Calculations on a Te atom (in C5H14OSbSiTe; bonded to Si and Sb) of the adsorbed product of the step O-Sb(OEt)2* + Te(SiMe3)2 → O-Sb(OEt)(Te(SiMe3))* + SiMe3(OEt) (earlier: Sb(OEt)3 binds at O-H and loses OEt as EtOH) on low-cristobalite SiO$_{2}$ (101) facet terminated by single silanols at 4.9/nm² (adsorbed at a surface density of 0.61 × 10¹⁴ per cm²) with r2SCAN+rVV10 (remark: the product may have lower forms) yield a Te-Si bond distance of 2.54 angstrom, a Te-Sb bond distance of 2.76 angstrom and a vertical offset Δz from the highest non-H atom of the pre-adsorption surface of 2.6 angstrom.